Computed values

nantokite (CuCl), (110) slab, slab thickness = 5.7 Å
functional: PET-MAD-S 1.6 (machine-learned potential)
E<sub>surf</sub>: 0.0 J/m^2

Li2ZrMoO6 (R-3)
functional: MACE-MPA-0 (machine-learned potential)
G<sub>VRH</sub>: 76.13 GPa
Young's modulus E in the Hill approximation: 190.3 GPa
C<sub>11</sub>: 235.6 GPa
C<sub>12</sub>: 64.14 GPa
C<sub>13</sub>: 85.61 GPa
C<sub>33</sub>: 200.5 GPa

C-type Sc<sub>2</sub>O<sub>3</sub>, neutral oxygen monovacancy, 40 atoms per supercell
functional: HSEsol
calculated largest energy gap near the Fermi level: 3.715 eV
calculated ε(lowest unoccupied) − ε(highest occupied): 1.792 eV
measured: undoped Sc2O3 (Ia-3): band gap = 5.7 eV

Pt2GeSi (Pmn21), (100) surface, 3.7 Å film
functional: DFT (PBE)
mean NN distance: 2.464 Å
slab thickness between the outermost nuclei: 3.007 Å
shortest interatomic distance: 2.426 Å

CoAl7 (P2/m)
functional: DFT (PBEsol)
shortest interatomic distance: 2.561 Å

MoPI (P6<sub>3</sub>mc), sulfur-for-iodine substitution, substitution level 1/8
functional: PET-OMat-S (machine-learned potential)
remark: doubtful: it includes the strain energy of another functional's geometry
substitutional energy: -1.7 eV

WMoTe4 (Pmma)
functional: hybrid DFT (HSE06)
calculated band gap E<sub>g</sub>: 1.2 eV

HgCd<sub>2</sub>S<sub>3</sub> (P3m1), neutral sulfur monovacancy (site 1 of 6), 36-site supercell, all Δμ = 0 relative to the elemental phases
functional: DFT (PBE)
remark: doubtful: it includes the strain energy of another functional's geometry
E<sub>form</sub>: 2.4 eV

SiTe2 (P-3m1), sheet, 1 layer
functional: LDA (VWN)
density of states within about 0.2 eV of the Fermi energy: 0.449 states/eV per atom

CsCl-type FeCo, (110) slab, slab thickness = 10.0 Å
functional: DFT (PBE)
work function Φ: 4.8 eV

Mo<sub>2</sub>W<sub>3</sub>Si<sub>10</sub> (Fmmm), (001) slab, slab thickness = 11.3 Å
functional: DFT (PBEsol)
work function Φ: 4.3 eV

Cs<sub>2</sub>O (R-3m), (11-20) slab, slab thickness = 4.3 Å
functional: DFT-LDA
electron affinity χ: 1.6 eV
measured: Cs2O (R-3m): electron affinity = 0.6 eV (approximate)

Al<sub>2</sub>Ti<sub>4</sub>CN (P-3m1), (11-20) slab, slab thickness = 6.1 Å
functional: DFT (r2SCAN)
remark: doubtful: it includes the strain energy of another functional's geometry
E<sub>surf</sub>: 2.4 J/m^2

Ga<sub>2</sub>InSe<sub>3</sub> (Cm)
functional: r2SCAN+D3(BJ)
ΔE<sub>f</sub>: -0.7 eV/atom

MgLa<sub>3</sub> (Pm-3m), (111) slab, slab thickness = 5.8 Å
functional: DFT (PBE)
density of states within about 0.2 eV of the Fermi energy: 1.523 states/eV per atom

SnSi<sub>3</sub> (P-4m2), neutral tin monovacancy, 32 atoms per supercell
functional: DFT (PBE)
calculated ε(lowest unoccupied) − ε(highest occupied): 0.062 eV